{"formula": "hydroxylated monoclinic HfO2(-111), with 2.3 terminal OH and 2.3 bridging OH per nm²", "case": "inhibitor layer of butanethiol (bound by BuSH + OH* → C4H9S* + H2O), 1.31 nm² cell", "xc": "HSE06-D3(BJ)//r²SCAN+rVV10", "remark": "r2SCAN+rVV10 missed its lab check on layers' densities and losses", "reaction energy per molecule for raising the grafting density from 0 to 0.8 nm⁻² [eV]": -0.62}
{"formula": "TiN(111), with a full layer of O in the places of the next N, and H on one O in three, carrying the product of O-H* + Mo(MeCp)(CO)2(NO) → O-Mo(CO)2(NO)* + MeCpH", "case": "H2 adsorbed, 0.93 nm² periodic slab model", "xc": "transition-state theory on r²SCAN+rVV10", "remark": "not checked against measurements", "Arrhenius Ea for molecular desorption at 250 °C [eV]": 0.01, "log10 of the prefactor of molecular desorption in s⁻¹ at 250 °C": 12.9, "150 °C rate constant for desorption as the intact molecule, as log10(k/s⁻¹)": 12.7, "250 °C rate constant for desorption as the intact molecule, as log10(k/s⁻¹)": 12.8, "350 °C rate constant for desorption as the intact molecule, as log10(k/s⁻¹)": 12.8, "450 °C rate constant for desorption as the intact molecule, as log10(k/s⁻¹)": 12.8}
{"formula": "bare W(110)", "case": "reaction HfCl4 → HfCl3* + Cl* at a full inhibitor layer of pinacolborane (bound by HBpin → BC6H12O2* + ½ H2; 2.7 per nm²), less one molecule per cell,, 1.48 nm² cell", "xc": "r²SCAN+rVV10", "remark": "not checked against measurements; the inhibitors move aside, over an unknown barrier", "transition-state energy relative to the separated reactants [eV]": -2.86, "transition-state energy relative to the adsorbed state [eV]": 0.20, "TS energy on the inhibited surface relative to that on the uninhibited surface, each at its best site [eV]": 0.16, "ΔE, separated reactants → adsorbed products [eV]": -2.87}
{"formula": "bare Cu(111) surface", "case": "reaction [C6H5O]* + HfCl4 → Cl* + [C6H5O]HfCl3 at a full inhibitor layer of phenol (bound by phenol → C6H5O* + ½ H2; 4.7 per nm²), less one molecule per cell,, 1.48 nm² supercell, gas pressure 10 Pa", "xc": "transition-state theory on optB88-vdW//r²SCAN+rVV10", "remark": "not checked against measurements; no saddle was found; the products lie above the transition state; with estimated vibrations", "log10 of the reactive sticking probability at 250 °C": 0.0}
{"formula": "bare cubic TaN(100), distorted versus amorphous SiO2 with 4.1 OH per nm²", "case": "initial uptake of MoO2Br2 with no inhibitor, precursor at 10 Pa", "xc": "transition-state theory on rev-vdW-DF2//r²SCAN+rVV10 (no better than guessing on published processes)", "remark": "this method missed its lab check on sticking probabilities; first steps on ideal surfaces, not a film's selectivity; one patch of a glass that a learned potential made; the limits are for a further step that takes 1 s or no time; the slab has a lower form; this approach missed its lab check on selectivity; uptake on TaN(100) may be too high", "log₁₀ of uptake rate on TaN(100) over SiO₂ (lower limit, 250 °C)": 3.4, "log₁₀ of uptake rate on TaN(100) over SiO₂ (lower limit, 400 °C)": 3.8, "log₁₀ of uptake rate on TaN(100) over SiO₂ (lower limit, 550 °C)": 4.0, "upper estimate of the log10 relative uptake rate, TaN (100) versus SiO₂, at 250 °C": 6.5, "upper estimate of the log10 relative uptake rate, TaN (100) versus SiO₂, at 400 °C": 6.2, "upper estimate of the log10 relative uptake rate, TaN (100) versus SiO₂, at 550 °C": 6.0}
{"formula": "α-cristobalite SiO2(101) with 4.9 Si-H per nm²", "case": "Mo(CO)6 adsorbed, 1.63 nm² cell", "xc": "transition-state theory on r²SCAN+rVV10", "remark": "not checked against measurements", "150 °C rate constant for desorption as the intact molecule, as log10(k/s⁻¹)": 12.9}
{"formula": "bare Ru(0001) surface", "case": "(cyclopentadienyl)tris(dimethylamido)hafnium adsorbed on a full inhibitor layer of butyl(dimethylamino)dimethylsilane (bound by SiMe2(nBu)(NMe2) → SiC8H20N* + ½ H2; 1.9 per nm²), 1.57 nm² periodic slab model", "xc": "transition-state theory on rev-vdW-DF2//r²SCAN+rVV10", "remark": "not checked against measurements; with estimated vibrations", "150 °C rate constant for desorption as the intact molecule, as log10(k/s⁻¹)": 12.4}